DFT results

Task: estimate the r²SCAN result for Ge_Al at the (211) twin boundary in θ-CuAl2 (solute on the Al site 0.7 Å away from the interface plane, boundary area of 0.74 nm² per solute atom) (remark: not checked against measurements).
Answer: energy change on moving the solute from a substitutional site in bulk CuAl2 to the segregation site -0.02 eV